Computed values

* gas-phase reaction WBr4 → WBr3 + Br: PBE0-D3(BJ) bond strength as the dissociation enthalpy at T = 298 K 313.0 kJ/mol, reaction entropy at a temperature of 298 K and a pressure of 1 bar 141 J/(mol K)
* the gas-phase reaction ReO3(OH) → ReO3 + OH: CCSD(T)//PBE0-D3(BJ) (remark: not checked against measurements) bond strength as the dissociation enthalpy at T = 298 K 436.6 kJ/mol